DFT results

a-InZnO (In:Zn = 1:1), O atom (of a hydroxyl; neighbours Zn at 1.98 Å (which has 5 O), In at 2.24 Å (5 O); H at 0.999 Å; 1.0 Å from the defect) at interstitial H (charge -1; as a hydroxyl; nearest metals Zn at 2.4 Å, Zn at 2.4 Å, Zn at 2.5 Å, In at 2.7 Å and In at 3.0 Å)
functional: DFT (r2SCAN)
remark: not checked against measurements; a learned potential made the glass; it may ionize in a larger cell; metals trap two of the electrons, and in HSE06 such forms are almost never as stable as charge +1; without the cell's charged background, about 0.2 eV higher per unit of positive charge; with the core hole its sign may differ
initial-state O 1s core-level shift (CLS) from the mean O binding energy in the defect-free film: -0.42 eV
initial-state O 1s core-level binding energy shift relative to the same atom in the defect-free structure: -0.42 eV